Simulation summary

Crystal	Case	Method	Remark	(+1/0) charge transition level above the a-InGaZn4O7 VBM [eV]	(0/-1) charge transition level above the a-InGaZn4O7 VBM [eV]
nitrogen substituting for oxygen near the interface of amorphous Al2O3 on amorphous InGaZn4O7	5.2 Å deep in the a-Al2O3 layer measured from interface 1, bonded to 3 Al	r2SCAN	one site in one model; a metastable level in HSE06; the same calculation in HSE06 missed its lab check	1.06	1.26